DFT results

When Zr₈SiC₃ (R3̄m) (4 GPa) is calculated with r²SCAN, the density of states within about 0.4 eV of the Fermi level is 0.505 states/eV per atom.
When IrY₄Te₃ (Cmmm) (ordered, space group Imma) is calculated with GGA-PBEsol (remark: doubtful: a label or description may not fit the structure that was computed), the density of states within about 0.4 eV of the Fermi level is 0.613 states/eV per atom and the energy relative to the Cmmm order is 0.001 meV/atom.
We ran r²SCAN on Zr2Nb2FeCo (P4212) and found that its density of states within about 0.4 eV of the Fermi level is 1.151 states/eV per atom.
When Pd₃Fe₈Mn (Pmmm) is calculated with r²SCAN, the density of states within about 0.4 eV of the Fermi level is 0.668 states/eV per atom, the spin polarisation near the Fermi level is -61.98 %, the shear modulus (Hill average) is 64.04 GPa, the Young's modulus (Hill average) is 170.1 GPa, the largest spin moment on one atom is 3.901 μB and the Poisson's ratio (Hill average) is 0.328.